First-principles data

formula; symmetry; method; result
orthorhombic Cr5B6; Cmmm; r²SCAN; "plasma frequency 2.52 eV; root mean square (RMS) electron velocity on the Fermi surface 2.06 ×10⁵ m/s; figure of merit ρ_0λ 17.2 ×10⁻¹⁶ Ω m²; minimum plasma frequency 2.17 eV; ħω_p (max) 2.93 eV; ρ × λ (best axis) 12.8 ×10⁻¹⁶ Ω m²"
Sc5Fe; C2/m; r²SCAN; "elastic modulus c44 34.7 GPa; elastic modulus c55 34.9 GPa; elastic modulus c66 32.4 GPa; elastic modulus c15 -4.2 GPa; elastic modulus c25 -10.2 GPa; elastic modulus c35 11.0 GPa"
orthorhombic LaMgZn10; Pmmm; r²SCAN; "plasma frequency 5.00 eV; root mean square (RMS) electron velocity on the Fermi surface 8.21 ×10⁵ m/s; figure of merit ρ_0λ 17.3 ×10⁻¹⁶ Ω m²; minimum plasma frequency 3.89 eV; ħω_p (max) 6.20 eV; ρ × λ (best axis) 12.5 ×10⁻¹⁶ Ω m²"
tetragonal Li3Au4Al; I4/mmm; r²SCAN; "average volume of lithium atoms by Bader partitioning 3.1 Å³; average volume of gold atoms by Bader partitioning 25.8 Å³; average volume of aluminum atoms by Bader partitioning 6.8 Å³"
tetragonal Ce3Si6N11; P4bm; r²SCAN; average volume per atom 12.5 Å^3/atom
monoclinic ordered La3AsTe1.5S0.5; C2/m; r2SCAN+rVV10; average volume per atom 30.8 Å^3/atom
monoclinic ZrFeAl2; P2_1/m; r²SCAN; "average volume of zirconium atoms by Bader partitioning 15.5 Å³; average volume of iron atoms by Bader partitioning 23.6 Å³; average volume of aluminum atoms by Bader partitioning 12.9 Å³"
Cu4ZnAl; C2/m; r²SCAN; "G 38.9 GPa; Young's modulus 107 GPa; Poisson's ratio 0.38; crystal density 7.85 g cm⁻³; inverse volume compressibility 145 GPa; A^U 22"
Sc5Zr4Zn; P4/mmm; r²SCAN; "resistivity–mean free path product along the worst axis 57.6 ×10⁻¹⁶ Ω m²; degree of transport spin polarisation 4 %"
monoclinic NaEuBO3; C2/m; r²SCAN; local magnetic moment on Eu 6.78 μ_B
monoclinic Sn4SbTe2S; P2/m; r2SCAN+rVV10; "plasma frequency 4.44 eV; root mean square (RMS) electron velocity on the Fermi surface 7.47 ×10⁵ m/s; figure of merit ρ_0λ 20.4 ×10⁻¹⁶ Ω m²; minimum plasma frequency 4.25 eV; ħω_p (max) 4.55 eV; ρ × λ (best axis) 19.2 ×10⁻¹⁶ Ω m²"
monoclinic Ta2CuP; P2_1/m; r²SCAN; "average Bader charge of Ta 1.12 e; average Bader charge of Cu -0.80 e; average Bader charge of P -1.44 e"